Calculated properties

Ba$_2$RuO$_2$Se$_2$ (space group C2/m) was studied in SevenNet-0 (machine-learned potential), where its volume equals 23 Å³/atom. A freestanding sheet of ScSeCl (space group Pmmn) (2 ML) was studied in DFT-r2SCAN, where its hole mass (harmonic mean over directions) equals 0.368 m_e. Within DFT-r2SCAN, a neutral native Al interstitial in Ag$_7$Al (space group Fm-3m) (Al-rich environment, 32 atoms per supercell) is found to have a formation energy of 1.8 eV. Within MACE-MPA-0 (machine-learned potential), MnNi3Se4 (space group P-43m) is found to have a formation energy of -0.3 eV/atom. Within rVV10, Hf$_2$SnS$_6$ (space group P-31m) (remark: without LO-TO splitting) is found to have a highest zone-center phonon of 320 cm-1. Within TM, a (010)-oriented Sc$_6$GeS$_5$ surface (space group C2/m) (t$_{film}$ = 16.5 Å) is found to have a density of states within about 0.2 eV of the Fermi level of 0.517 states/eV per atom. Within DFT-r2SCAN, substitutional Au on the Mo site in Mo$_2$GaC MAX phase (1 in every 16 substituted) is found to have a density of states within about 0.4 eV of the Fermi level of 0.515 states/eV per atom. Within DFT-r2SCAN, substitutional Au on the Ag site (site 2 of 3) in PtAg$_5$ (space group P-6m2) (1 in every 20 substituted) is found to have a lattice constant a of 2.847 Å, a lattice constant c of 14.37 Å, a mean distance from the doped site to its 12 nearest neighbours of 2.884 Å and a change in volume per atom of 0.081 %. Within DFT-HSE06, substitutional Cs on the K site in K$_2$TiO$_3$ (potassium metatitanate) (space group Cmcm) (1 in every 12 substituted) is found to have a calculated widest gap near the Fermi level of 5.310 eV and a calculated gap between filled and empty levels of 5.310 eV. Within HISS+SOC, a (100)-oriented LaCoN$_3$ surface (space group P-1) (t$_{film}$ = 8.1 Å) is found to have an ionization potential of 3.6 eV. A neutral missing Ti atom (next to 6 N) in Ti$_4$NbCN$_4$ (space group I4/mmm) (relative to the pure elements, supercell of 50 atoms) was studied in DFT-r2SCAN, where its formation energy equals 3.0 eV. Within SG4, a neutral interstitial Kr atom in La$_3$PtSi$_3$ (space group P-1) (cell size N$_{atoms}$ = 28) is found to have a density of states within about 0.4 eV of the Fermi level of 0.625 states/eV per atom. The (101) surface of RbMnP (space group P4/nmm) (14.5 Å film) was studied in DFT-r2SCAN, where its mean distance to the nearest neighbour equals 2.642 Å, its distance between the film's outermost nuclei equals 13.47 Å and its shortest distance between two atoms equals 2.197 Å. Te substituting for Sb (site 3 of 5) in Ga4Al2AsSb5 (space group P3m1) (1 in 20) was studied in DFT-PBEsol (remark: doubtful), where its substitution energy equals 0.1 eV. a (100)-oriented AgSn surface (space group I4/m) (t$_{film}$ = 15.9 Å) was studied in GAM, where its calculated band gap equals 0.0 eV. VRuCoSi$_3$ (space group R3m) was studied in DFT (LDA), where its density of states within about 0.4 eV of the Fermi level equals 0.619 states/eV per atom. Within PET-OMAD-S (machine-learned potential), ScPd$_7$Ga$_2$ (space group I4/mmm) is found to have a shear modulus (Hill average) of 44.74 GPa, a Young's modulus (Hill average) of 122.0 GPa, an elastic constant C11 of 198.3 GPa, an elastic constant C12 of 124.2 GPa, an elastic constant C13 of 125.1 GPa and an elastic constant C33 of 188.4 GPa. Within HSE12s, Ti$_3$Nb$_3$Ge$_2$Si (space group P-62m) is found to have a calculated band gap of 0.0 eV. Substitutional Cr on the Cu site in stannite CZGeSe (1 in every 8 substituted) was studied in DFT-r2SCAN (remark: doubtful: the moment doesn't fit the electron count, so bands are partly filled on this k-mesh), where its net spin moment of the cell equals 4.671 μB and its largest spin moment on one atom equals 3.960 μB. Within r²SCAN+SOC, a neutral interstitial B atom in HfV$_2$P (space group Cmcm) (cell size N$_{atoms}$ = 24) is found to have a density of states within about 0.4 eV of the Fermi level of 0.499 states/eV per atom. A neutral interstitial B atom in BaMgGa$_3$ (space group I-4m2) (cell size N$_{atoms}$ = 25) was studied in DFT-r2SCAN, where its largest shift of a host atom equals 0.693 Å. Within optB88-vdW, a (101)-oriented Sc$_4$RuZn surface (space group P4/mmm) (t$_{film}$ = 12.4 Å) is found to have a work function of 2.3 eV. Within HISS, ScGa$_2$AlO$_6$ (space group C2/c) is found to have a calculated band gap of 6.1 eV. A neutral Ge-on-Sn antisite (site 1 of 2) in SnGe5 (space group P3m1) (48-atom cell, Sn-rich) was studied in DFT (LDA) (remark: doubtful: it includes the strain energy of another functional's geometry), where its formation energy equals -0.1 eV.